Calculated properties

Task: estimate the PBE0-D3(BJ)//ωB97X-D3(BJ) result for gas-phase ion-pair production with cation rearrangement (e⁻ + RhH2Cl → RhHCl⁺ + H⁻ + e⁻) (remark: not checked against measurements; a species has a lower, rearranged form).
Answer: thermochemical onset at 0 K 10.04 eV

Q: What does DFT (r2SCAN) give for the Frank partial of vacancy type in GaP [F-43m] (Burgers vector 1/3⟨111⟩, line along ⟨110⟩, fault plane (111), core structure: 5/7 ring, with every atom fourfold, dipole array with cores 16 Å apart) (remark: the same calculation in HSE06 missed its lab check; the cell has little or no gap, so it may not be converged; bands overlap or are partly filled)?
A: The highest occupied electronic state of the two cores, referenced to the bulk valence band edge (bulk E_g = 1.85 eV) is 0.77 eV and the LUMO energy above the bulk valence-band edge, both cores considered, with a bulk bandgap of 1.85 eV is 0.76 eV.

Task: estimate the LAK + Boltzmann transport with a constant relaxation time result for D024 Pd3Ti (r2SCAN-optimized geometry) (remark: the same calculation in r2SCAN missed its lab check on Hall coefficients for a constant mean free path).
Answer: 295 K ordinary Hall coeff. (low field, B along a, − for electrons, + for holes) 20.3 ×10⁻¹⁰ m³/C, low-field ordinary Hall coefficient R_H at 295 K for B ∥ c 34.4 ×10⁻¹⁰ m³/C and direction-averaged ordinary low-field Hall coefficient R_H at 295 K (negative for electrons) 25.0 ×10⁻¹⁰ m³/C

Task: estimate the rev-vdW-DF2//r2SCAN+rVV10 result for AsH3 adsorbed on hydroxylated monoclinic HfO2(-111), with 2.3 terminal OH and 2.3 bridging OH per nm² (coverage 0.76 per nm², intact) (remark: not checked against measurements).
Answer: E_ad (negative values indicate attraction to the surface) -0.56 eV

Q: What does ωB97M-V//r2SCAN+rVV10 give for the reaction Zr* + 4 F* + 3 Hacac(g) → Zr vacancy + ZrF(acac)3(g) + 3 HF(g) at a top Zr atom (originally bonded to 6 F) on β-ZrF4(-111) (1.80 nm² cell) (remark: r2SCAN+rVV10 missed its lab check on which materials etch)?
A: The energy change of the overall reaction per etched atom is 2.33 eV.

Q: What does PBE0-D3(BJ) on a saddle from the learned potential OrbMol-v2 give for the gas-phase addition pathway from MoO2Br2 + NH3 to Mo(NH2O)(OH)Br2 (remark: not checked against measurements; DFT didn't confirm this saddle)?
A: The singlet TS electronic energy with respect to the isolated reactants is 327.1 kJ mol⁻¹.

Task: estimate the rev-vdW-DF2 result for the dissociation of adsorbed BN into adsorbed B and N on Si-terminated TaSi2(10-12) (remark: not checked against measurements; the surface itself rearranges).
Answer: surface reaction energy ΔE, each adsorbate in its own cell -0.15 eV

Q: What does HSE06 on r2SCAN geometries give for diamond-cubic Si (Fd-3m) with 3.12% of its atoms replaced by Bi (1.5×10²¹ cm⁻³) (regularly spaced neutral dopants, constrained to the pristine r2SCAN cell, no SO coupling) (remark: this method missed its lab check)?
A: The m*_opt (undoped host, rigid bands, same electron concentration) is 0.359 m₀ and the unscreened plasma frequency ħω_p (rigid-band model of the undoped host, same electron density) is 2.44 eV.

Task: estimate the r2SCAN with half a core hole result for an O atom (neighbours Ga at 1.88 Å (which has 4 O), Zn at 1.93 Å (4 O), Zn at 1.96 Å (4 O)) in non-crystalline In–Ga–Zn oxide with [In]:[Ga]:[Zn] = 1:3:6 (quenched sample no. 3, free of defects, convolved with a 1 eV broadening function, energies calibrated on the observed peak of ZnO) (remark: not checked against measurements; a learned potential made the glass).
Answer: O K-edge peak absorption cross section (single peak) 1.50 Mb

Task: estimate the ωB97M(2)//PBE0-D3(BJ) result for the gas-phase reaction AlMe2(NHEt) → AlHMe2 + HN=CHMe (remark: not checked against measurements).
Answer: ΔH_rxn at 298 K 184.5 kJ mol⁻¹

Q: What does DFT (r2SCAN) give for a Zn atom (neighbours O at 1.95, 1.98 and 1.99 Å; H at 1.64 Å; nearest metal Zn at 2.77 Å; 1.64 Å from the defect) at an O vacancy holding two H (charge 0; as two H on metals; the missing O was bonded to 1 In and 3 Zn; nearest metals Zn at 1.9 Å, Zn at 2.1 Å, Zn at 2.2 Å, In at 2.3 Å and Zn at 3.0 Å) in amorphous In-Zn oxide (In:Zn = 1:3) (remark: not checked against measurements; a learned potential made the glass; with the core hole its sign may differ)?
A: The initial-state contribution to the Zn 1s binding energy shift from the average over Zn atoms in the defect-free film is 0.20 eV and the change in the atom's initial-state Zn 1s binding energy on introducing the defect is 0.35 eV.

Task: estimate the r2SCAN with semicore states result for a Zn atom (bonded to 4 O at 1.92 to 2.06 Å) (the higher in coupling of 2 such) in non-crystalline In–Ga–Zn oxide with [In]:[Ga]:[Zn] = 1:3:2 (pristine structure from quench run 3) (remark: such values missed their lab check; a learned potential made the glass).
Answer: ⁶⁷Zn NQCC (C_Q) 33.7 MHz

Task: estimate the DD-PBE0 on HSE06 geometries result for a boron–nitrogen divacancy in zinc-blende BN (charge +1, spin 1/2, about Cs symmetry, nucleus: B with 4 N at 1.52 to 1.58 Å, 1.52 Å from the atom with the most spin, mean of 2 alike).
Answer: isotropic hyperfine parameter a for ¹¹B -18.0 MHz, b(¹¹B) (A∥ = a + 2b) 3.02 MHz, ¹¹B quadrupolar coupling constant C_Q -0.62 MHz and site spin magnetisation (Voronoi-cell integration) -0.004 electrons

Task: estimate the LAK on r2SCAN geometries result for an O atom (bonded to 1 In, 1 Ga and 2 Zn; 3.45 Å from the defect) at an O vacancy (charge 0; the missing O was bonded to 2 In and 1 Ga; nearest metals In at 1.9 Å, In at 2.0 Å, Ga at 2.9 Å, Zn at 3.9 Å and Zn at 4.0 Å) in InGaZnO4 (amorphous, low density, 5.53 g/cm³) (remark: such values missed their lab check; a learned potential made the glass).
Answer: C_Q(¹⁷O) -2.85 MHz

Task: estimate the CCSD(T)//ωB97X-D3(BJ) result for gaseous BMe2(NMe3) (name: dimethyl(trimethylamine)boron) (remark: not checked against measurements).
Answer: vertical ionization potential 5.10 eV and ionization energy (adiabatic) 4.23 eV

Q: What does HSE06 on r2SCAN geometries give for an In atom (bonded to 5 O; 3.47 Å from the defect) (the lower in coupling of 2 such) at interstitial H (charge -1; as a hydroxyl; nearest metals Zn at 2.5 Å, In at 2.6 Å, In at 2.6 Å, In at 3.0 Å and In at 3.3 Å) in non-crystalline In–Ga–Zn oxide with [In]:[Ga]:[Zn] = 10:1:1 (remark: such values missed their lab check, which had only other elements; a learned potential made the glass; it may ionize in a larger cell; metals trap two of the electrons, and in HSE06 such forms are almost never as stable as charge +1; the sign means little, as η is near 1)?
A: The ¹¹⁵In quadrupole coupling C_Q (eQV_zz/h) is -255 MHz.

Q: What does DFT (r2SCAN) give for a Ga atom (bonded to 4 O; 3.72 Å from the defect) at an O vacancy (charge 0; the missing O was bonded to 2 In, 1 Ga and 1 Zn; nearest metals Ga at 1.7 Å, Zn at 1.7 Å, In at 2.5 Å, In at 3.0 Å and Ga at 3.5 Å) in non-crystalline In–Ga–Zn oxide with [In]:[Ga]:[Zn] = 5:1:3 (remark: not checked against measurements; a learned potential made the glass; with the core hole its sign may differ)?
A: The initial-state contribution to the Ga 1s binding energy shift from the average over Ga atoms in the defect-free film is -0.21 eV and the change in the atom's initial-state Ga 1s binding energy on introducing the defect is -0.16 eV.

Task: estimate the harmonic transition-state theory on RPBE//rev-vdW-DF2 result for CH2NH2* → CH2* + NH2* on Mo(110).
Answer: base-10 logarithm of the forward reaction rate constant in s⁻¹ at 200 °C 5.5, base-10 logarithm of the forward reaction rate constant in s⁻¹ at 300 °C 6.9, base-10 logarithm of the forward reaction rate constant in s⁻¹ at 400 °C 7.8 and log10 of the reverse rate coefficient in s⁻¹ per surface site at 300 °C, for unit coverages of the reacting species -2.5

Q: What does optB86b-vdW on r2SCAN geometries give for vacancy-mediated migration of indium in NiSi [Pnma, No. 62] (at a Si lattice site with a paired Si vacancy, cell axes ordered b < a < c) (remark: not checked against measurements; an upper bound; activation energies built on it missed their lab check)?
A: The energy barrier for migration parallel to [010] is 1.48 eV, the upper bound on the migration barrier for three-dimensional diffusion is 1.73 eV and the highest saddle-point energy for solute jumps, relative to the most stable solute–vacancy pair is 0.42 eV.

Task: estimate the r2SCAN ΔSCF result for an O atom (neighbours Ga at 1.89 Å (which has 4 O), Ga at 1.90 Å (5 O), Zn at 2.01 Å (4 O), Zn at 2.45 Å (5 O)) in amorphous Ga-Zn-O with Ga:Zn = 1:2 (pristine structure from quench run 1) (remark: not checked against measurements; a learned potential made the glass).
Answer: oxygen 1s core-level binding energy minus its mean value in the film without defects 0.00 eV

Task: estimate the harmonic transition-state theory on RPBE//rev-vdW-DF2 result for the reaction CH3C(CH3)O* → CH3C(CH2)O* + H* on Ru(0001).
Answer: log10 of the reverse rate coefficient in s⁻¹ per surface site at 300 °C, for unit coverages of the reacting species 5.5 and base-10 logarithm of the reactive sticking coefficient at 300 °C -9.9

Q: What does r2SCAN-D4//ωB97X-D3(BJ) give for gaseous [AlH3]2 (name: aluminium trihydride dimer) (remark: not checked against measurements)?
A: The adiabatic electron affinity (rearranged anion) is 0.58 eV and the vertical photodetachment energy of the anion in its rearranged form is 2.45 eV.

Q: What does r2SCAN+rVV10 give for tetragonal HfO2:Gd,Nb (P42/nmc, 6.25% Gd and 6.25% Nb relative to all cations) (unstressed, disorder represented by a single Hf28Gd2Nb2O64 quasirandom cell) (remark: the tetragonal cell is distorted, and is tetragonal only on average)?
A: The average dynamical charge of Gd, Born (transverse) is 4.06 e, the average dynamical charge of Hf, Born (transverse) is 5.28 e, the average dynamical charge of Nb, Born (transverse) is 5.97 e and the average dynamical charge of O, Born (transverse) is -2.62 e.

Q: What does DFT (r2SCAN) give for a boron substitutional on silicon complexed with a hydrogen interstitial in α-quartz O2Si (charge 0, C1 symmetry, local vibrational mode: the 4th highest of 7, a bend or wag of H across its bond to O, in a phonon gap) (remark: its lab check passed, but had no case like this)?
A: The wave number within the harmonic approximation is 991 1/cm.